DFT results

[r2SCAN+rVV10] Ge(100)-2×1 with the dangling bond of every dimer atom saturated by one H, etch step (*Ge)2GeF2 + HF(g) → (*Ge)GeF3 + *GeH (HF breaking the Ge-Ge back bond; once the site has reacted with 1 HF), periodic slab with a lateral area of 1.28 nm²: length of the new Ge-F bond in the product = 1.73 Å, length of the new Ge-H bond in the product = 1.55 Å